Calculations on RhSn4 (space group Fd-3m) with PBE yield a volume of 25.3 Å³ per atom.